Simulation summary

CrB (Cmcm) / DFT (r2SCAN) / largest atomic moment 0.59 μB / magnetisation 0.00 T / size of the spin polarisation at Fermi level 0.00 % / lead of parallel spins over the best other order -8 meV per magnetic atom
Co2VO5 (C2/c) / r2SCAN+U / density 4.35 g/cm³ / energy above competing phases 66 meV/atom
MnIrBe2(110) surface (Fm-3m) / DFT (r2SCAN) / surface energy 2.3 J/m2
Pb2Ta2O7(010) surface (Cmc21) / DFT (r2SCAN) / ionization energy 6.7 eV
Ni2Pd4Te (P4/mmm), double counting: fixed, bands: pbesol, kelvin: 600 / PBEsol+DMFT at 600 K with a fixed double counting / magnetic ions' share of the states at the poorer edge of the gap by DMFT, taken as 0 if there is no gap or a wide band sets it 0.00 %
PtIrBr7 (R-3) / r2SCAN+rVV10 / formation energy -0.3 eV/atom
Ta2MoFe6 (P-6m2) / DFT (r2SCAN) / density 10.96 g/cm³ / energy above competing phases 51 meV/atom / cohesive energy 5.53 eV/atom / states at Fermi level 0.72 per eV per atom
Ca4SiO2 (Amm2) / DFT (r2SCAN) / volume 19 Å³/atom